DFT results

When Rb₂LaBiSe₄ [P2/m] is calculated with GGA-PBEsol, the hole mass (harmonic mean over directions) is 0.602 m_e, the shear modulus (Hill average) is 19.37 GPa, the Young's modulus (Hill average) is 49.05 GPa, the Poisson's ratio (Hill average) is 0.266, the longitudinal speed of sound in a polycrystal is 3.359 km/s and the transverse speed of sound in a polycrystal is 1.897 km/s.